DFT results

NiCdSn2 (P-3m1, No. 164) by vdW-DF2 -> atomic volume 25 Å³ per atom